Simulation summary

When CsIn2SbSe2 in P-4m2 is calculated with r²SCAN+rVV10, the computed smallest valence-to-conduction band separation at the same k-point is 0.54 eV.
When alpha-Ta2C in P-3m1 is calculated with r²SCAN, for its lowest face, the surface formation energy per unit area is 2.68 J/m^2 and the WF is 4.46 eV.
We ran r²SCAN on Sn6HgCa21Te28 in No. 148 and found that its ΔE_f is -1.47 eV per atom.
When MgSnO3 in R3c is calculated with r²SCAN+rVV10, the bulk modulus is 179 GPa.
We ran r²SCAN+rVV10 on Ca3SbO in No. 221 and found that its V/N is 21.6 Å³/atom.
We ran HSE06 on Si5O2N2 in No. 4 and found that its computed smallest valence-to-conduction band separation at the same k-point is 2.70 eV.
We ran r²SCAN on the (100) surface of Nb2Mn4Si5 in Ibam (remark: on (100), N next to Mn, H to Nb) and found that its r²SCAN barrier height E_b for dissociative chemisorption of gaseous NH3 is 0.06 eV, its dissociation barrier of adsorbed NH3 (r2SCAN) is 1.24 eV and its r²SCAN transition state energy for dissociative chemisorption of NH3 is 0.06 eV.
When Sc3Bi2SbO12 in No. 13 is calculated with HSE06, the computed band gap is 2.92 eV.